First-principles data

compound, method, remark, result
Bi_Ga in free-standing monolayer GaSe, HSE06 hybrid DFT, not checked against measurements, E_form of the neutral defect relative to elemental solid Bi and solid Ga 2.32 eV
adsorbed O atom on suspended single-layer penta-PdS2, HSE06 hybrid DFT, a hybrid suits the metal reservoir poorly; not checked against measurements, neutral-state formation energy with gaseous O2 as the reference phase -0.83 eV
an adatom of Ti on free-standing monolayer antimonene (buckled honeycomb), rev-vdW-DF2, not checked against measurements, E_f^0 referenced to hcp titanium 1.56 eV
single N-for-S substitution in a freestanding 2H-MoS2 monolayer strained in plane to εxx = εyy = +2%, r2SCAN+rVV10, "a lower bound, as the guest's own compounds aren't counted; not checked against measurements", "E_form of the neutral defect, Mo-rich, N reference: N2 gas 0.66 eV; E_form of the neutral defect, S-rich, N reference: N2 gas 2.02 eV"
Mo-site Ti in free-standing 2H-MoSe2 single layer, r2SCAN+rVV10, not checked against measurements, formation energy of the neutral defect relative to bulk hcp Ti and bulk bcc Mo -0.44 eV
C on Sn's site in free-standing monolayer 1T-SnS2, r2SCAN+rVV10, not checked against measurements, formation energy when neutral (from graphite and α-Sn) 4.72 eV
Bi_Se defect in a free-standing 1T-PtSe2 monolayer, r2SCAN+rVV10, not checked against measurements, E_form of the neutral defect relative to elemental solid Bi and solid Se 1.20 eV
Ge on In's site beside a vacancy of Se in free-standing monolayer InSe, rev-vdW-DF2, "a lower bound, as the guest's own compounds aren't counted; not checked against measurements", neutral dopant formation energy in In-rich conditions with diamond-structure Ge as the dopant reference 1.94 eV; neutral dopant formation energy in Se-rich conditions with diamond-structure Ge as the dopant reference 1.94 eV
Zr adatom defect in free-standing monolayer WS2 (2H phase), rev-vdW-DF2, the same atoms are lower as another defect; not checked against measurements, E_f^0 referenced to hcp zirconium 3.82 eV
Re_Mo-V_Te defect pair in a free-standing 2H-MoTe2 monolayer, rev-vdW-DF2, "a lower bound, as the guest's own compounds aren't counted; not checked against measurements", "formation enthalpy of the neutral defect, ΔHf(q = 0), Mo-rich, Re chemical potential set by hcp Re 3.22 eV; formation enthalpy of the neutral defect, ΔHf(q = 0), Te-rich, Re chemical potential set by hcp Re 2.95 eV"
Ni adatom defect on a suspended 1T-ZrS2 monolayer, HSE06 hybrid DFT, a hybrid suits the metal reservoir poorly; not checked against measurements, ΔHf(q = 0) vs fcc Ni 0.20 eV
C_S substitutional impurity in free-standing monolayer GeS with a puckered honeycomb lattice, HSE06 hybrid DFT, "a lower bound, as the guest's own compounds aren't counted; not checked against measurements", "ΔHf of the neutral defect, Ge-rich, C referenced to graphite 3.65 eV; ΔHf of the neutral defect, S-rich, C referenced to graphite 4.09 eV"
Cl on Se's site beside Cl on Se's site in the same plane in free-standing monolayer 2H-WSe2, r2SCAN+rVV10, "a lower bound, as the guest's own compounds aren't counted; not checked against measurements", "E_form of the neutral defect, W-rich, Cl reference: Cl2 gas 0.18 eV; E_form of the neutral defect, Se-rich, Cl reference: Cl2 gas 1.80 eV"
Ir_Pt defect in a free-standing 1T-PtS2 monolayer, HSE06 hybrid DFT, a hybrid suits the metal reservoir poorly; not checked against measurements, formation energy when neutral (from fcc Ir and fcc Pt) 0.74 eV
Ni_Hf defect in a free-standing 1T-HfS2 monolayer, r2SCAN+rVV10, not checked against measurements, formation energy when neutral (from fcc Ni and hcp Hf) 5.67 eV
Si_P point defect in unsupported 1L black phosphorus, rev-vdW-DF2, not checked against measurements, formation energy when neutral (from diamond-structure Si and black P) 0.79 eV; formation energy when neutral (with P from the monolayer itself and the rest from the elements) 0.90 eV
Mn on Zr's site in free-standing monolayer 1T-ZrSe2, HSE06 hybrid DFT, a hybrid suits the metal reservoir poorly; not checked against measurements, formation energy when neutral (from α-Mn and hcp Zr) 3.33 eV
an adatom of O on free-standing monolayer PdSe2 (pentagonal), rev-vdW-DF2, not checked against measurements, neutral-state formation energy with gaseous O2 as the reference phase -0.44 eV
O on S's site in free-standing monolayer SnS (puckered), HSE06 hybrid DFT, "depends on the cell's size; a lower bound, as the guest's own compounds aren't counted; not checked against measurements", "E_form of the neutral defect, Sn-rich, O reference: O2 gas -2.03 eV; E_form of the neutral defect, S-rich, O reference: O2 gas -1.21 eV"
F adatom defect on a suspended 1T-SnSe2 monolayer, r2SCAN+rVV10, the same atoms are lower as another defect; not checked against measurements, neutral-state formation energy with gaseous F2 as the reference phase -1.21 eV
Sn on B's site beside Cl on N's site in free-standing monolayer h-BN, HSE06 hybrid DFT, depends on the cell's size; not checked against measurements, "formation energy when neutral (from α-Sn, Cl2 gas, α-B and N2 gas) 7.06 eV"